PBEsol predicts that the (10$\bar{1}$0) surface of wurtzite Si$_{0.5}$Ge$_{0.5}$ in No. 186 (H-terminated 10.2 Å slab) has a slab thickness between the outermost non-H nuclei of 7.836 angstrom and a d$_{min}$ (non-H atoms only) of 2.391 angstrom.
PBEsol predicts that the (0001) surface of hexagonal diamond (carbon) (H-terminated 12.5 Å slab) has a slab thickness between the outermost non-H nuclei of 10.89 angstrom and a d$_{min}$ (non-H atoms only) of 1.525 angstrom.
PBEsol predicts that the (10$\bar{1}$1) surface of hexagonal diamond tin (H-terminated 8.8 Å slab) has a slab thickness between the outermost non-H nuclei of 8.560 angstrom and a d$_{min}$ (non-H atoms only) of 2.801 angstrom.
PBE gives the (10$\bar{1}$0) surface of wurtzite silicon carbide (H-terminated 10.7 Å slab) a slab thickness between the outermost non-H nuclei of 8.877 angstrom and a d$_{min}$ (non-H atoms only) of 1.881 angstrom.
PBE predicts that the (110) surface of BC8 germanium (H-terminated 10.0 Å slab) has a slab thickness between the outermost non-H nuclei of 9.588 angstrom and a d$_{min}$ (non-H atoms only) of 2.435 angstrom.
PBEsol gives the (111) surface of diamond cubic silicon (H-terminated 9.4 Å slab) a slab thickness between the outermost non-H nuclei of 6.997 angstrom and a d$_{min}$ (non-H atoms only) of 2.344 angstrom.